DFT results

formula  symmetry  theory  formation energy [eV per atom]
rhombohedral N₆Pa₄S  R3̄m  r2SCAN meta-GGA  -2.0
PtGe2  Fm-3m  r2SCAN meta-GGA  -0.3
KSbTe2  R-3m  r²SCAN+rVV10  -0.6
orthorhombic Al₇Au₈InNa₂  I222  r2SCAN meta-GGA  -0.4
hexagonal As₄Li₃NaSr₄  P6₃mc  r²SCAN+rVV10  -1.2
orthorhombic B₂CLiN  Pbcm  r²SCAN+rVV10  -0.8
cubic Cs₂I₆SbTl  Fm3̄m  r²SCAN+rVV10  -1.0
ZnGa2AsP2H3Se  P21  HSE06 hybrid DFT  -0.3
BaIrPtAs2  I-4m2  r2SCAN meta-GGA  -0.7
cubic Mg₂RuZn  Fm3̄m  r2SCAN meta-GGA  0.0
hexagonal Hg₂NaSn₂Sr  P6̄m2  r2SCAN meta-GGA  -0.4
orthorhombic Co₂Ge₂NbSi₂Y  Pmma  r2SCAN meta-GGA  -0.4